Simulation summary

Fe₂AgGa₃ in #123 was studied in HSE03 (remark: doubtful: it relaxed to a cell whose proportions differ from the given one's by over 8%), where its calculated Eg equals 0.00 eV.
Within LAK, Zr2N2O in C2/m is found to have a calculated Eg of 2.31 eV.
Within PBE0, Li₂PbSnS₂Se₂ in #3 (P2 configuration, 44% heteroatomic pairs) is found to have a calculated Eg of 3.45 eV.
Within AM05, PdSn4 in Ccce (+3% uniaxial strain along [100], other dimensions held) is found to have a calculated Eg of 0.00 eV.